First-principles data

With DFT-PBEsol, we obtain for the band of the rock of CH3 bonded to Si (mixed with the antisymmetric Si-C stretch of CH3 bonded to Si; the 3rd highest in wavenumber of 3 such; 2 modes per cell) at the reacting site before the step O-SiMe3* + AlMe2(OiPr) → O-AlMe(OiPr)* + SiMe4 (earlier: SiMe3(NMe2) binds at O-H and loses NMe2 as HNMe2) on OH-terminated α-cristobalite SiO2(101) with 4.9 single Si-OH groups per nm² (1.6 nm² surface cell) (remark: not checked against measurements; rough, from few k-points) an infrared intensity per cell, sum of the two in-plane polarizations of 35 km/mol.